DFT results

Within HSE06-D3(BJ)//r²SCAN+rVV10 with a ωB97M-V cluster correction, the etch step (*Ge)SiF3 + HF(g) → *GeH + SiF4(g) (HF breaking the last Si-Ge back bond; once the site has reacted with 2 F2; Ge in place of two of the site's Si neighbours) on Si(100)-(2×1), with one F on each dimer atom (1.18 nm² cell) (remark: not checked against measurements) is found to have an adsorption energy before reaction (negative if bound) of -0.24 eV.
Within rev-vdW-DF2//r²SCAN+rVV10, the reaction O-H* + SiCl4 → O-SiCl3* + HCl (first ligand exchange) on α-cristobalite SiO2(101) with 4.9 single silanols per nm² (1.63 nm² cell) (remark: not checked against measurements) is found to have an adsorption energy before reaction (negative if bound) of -0.35 eV, a reaction energy (from the separated reactants to the separated products) of -0.41 eV, a reaction energy (from the separated reactants to the adsorbed products, before desorption) of -0.82 eV and a desorption energy of the gaseous product of 0.41 eV.